crystal & symmetry & case & method & theoretical E$_{gap}$ [eV] \\
\hline
Au$_2$AgIn & I$\bar{4}$m2, tetragonal & (100) face, 6.1 Å slab & DFT-HSE06 & 0.0 \\